DFT results

| formula | space group | system | method | remark | result |
|---|---|---|---|---|---|
| rhombohedral V-Cr compound V3Cr4 | R3m, no. 160 | (11-20) surface plane, t_film = 10.1 Å | DFT-HSE06 | - | density of states within about 0.2 eV of the Fermi level 0.655 states/eV per atom |
| tetragonal samarium rhodium germanide SmRh2Ge2 | I4/mmm, no. 139 | (100) surface plane, t_film = 4.1 Å | DFT-PBEsol | - | density of states within about 0.2 eV of the Fermi level 2.279 states/eV per atom; spin polarisation near the Fermi level 77.45 %; largest spin moment on one atom 5.612 μB |
| tetragonal Ta-Nb-Mo-Mn compound TaNbMoMn | P4mm, no. 99 | (110) surface plane, t_film = 11.0 Å | DFT-PBEsol | - | density of states within about 0.2 eV of the Fermi level 0.943 states/eV per atom |
| orthorhombic La2SeSTe4 | Amm2, no. 38 | - | DFT-r2SCAN | - | density of states within about 0.2 eV of the Fermi level 0.155 states/eV per atom |
| orthorhombic Mg-La-Pd compound Mg2LaPd | Cmcm, no. 63 | (010) surface plane, t_film = 10.4 Å | DFT-PBEsol | - | density of states within about 0.2 eV of the Fermi level 0.792 states/eV per atom |
| TaMoSe4 | Pmma | sheet, 3 layers | rVV10 | - | density of states within about 0.2 eV of the Fermi level 0.615 states/eV per atom |
| TiCo8 | I4/mmm | (101) surface, 9.5 Å film | DFT-r2SCAN | doubtful | density of states within about 0.2 eV of the Fermi level 0.717 states/eV per atom; spin polarisation near the Fermi level -62.06 %; largest spin moment on one atom 2.030 μB |
| tetragonal Ti-Mn-Fe compound Ti5Mn4Fe | P4/mmm, no. 123 | (101) surface plane, t_film = 11.5 Å | DFT-PBEsol | - | density of states within about 0.2 eV of the Fermi level 0.955 states/eV per atom; spin polarisation near the Fermi level -18.39 %; largest spin moment on one atom 3.354 μB |
| In2Se | P63/mmc | (0001) surface, 16.9 Å film | DFT-r2SCAN | - | density of states within about 0.2 eV of the Fermi level 0.288 states/eV per atom |
| cubic Y-Sc-Zn-In compound YScZnIn | F-43m, no. 216 | (110) surface plane, t_film = 10.0 Å | MS1 | - | density of states within about 0.2 eV of the Fermi level 0.891 states/eV per atom |
| orthorhombic Mg-La-Pt-Ag compound Mg4La2PtAg | Amm2, no. 38 | (110) surface plane, t_film = 7.8 Å | DFT-HSE06 | - | density of states within about 0.2 eV of the Fermi level 0.575 states/eV per atom |
| La3PSe2 | Immm | (001) surface, 6.4 Å film | DFT-r2SCAN | - | density of states within about 0.2 eV of the Fermi level 0.366 states/eV per atom |